With r²SCAN+rVV10, we obtain for CsTlAgI₃ [P2₁/m, no. 11] an average partial charge on cesium by Bader partitioning of 0.81 e, an average partial charge on thallium by Bader partitioning of 0.58 e, an average partial charge on silver by Bader partitioning of 0.31 e and an average partial charge on iodine by Bader partitioning of -0.57 e. With DFT-r2SCAN, we obtain for Lu₃Ni₂Ge₃ [Cmcm, no. 63] a mean interband ε″ (800–2500 nm) of 30. With DFT-r2SCAN, we obtain for Sr2Mg(BO3)2 [R-3m] an average partial charge on strontium by Bader partitioning of 1.64 e, an average partial charge on magnesium by Bader partitioning of 1.77 e, an average partial charge on boron by Bader partitioning of 2.39 e and an average partial charge on oxygen by Bader partitioning of -1.64 e. With r²SCAN+rVV10, we obtain for Ba₂SrAs [R3m, no. 160] a Ba 5p orbital occupancy per atom of 6.0, a barium 5p band centre (filled states only, Fermi level at zero) of -13.97 eV, an As 4s orbital occupancy per atom of 1.8, an arsenic 4s band centre (filled states only, Fermi level at zero) of -9.47 eV, an As 4p orbital occupancy per atom of 5.0 and an arsenic 4p band centre (filled states only, Fermi level at zero) of -1.57 eV.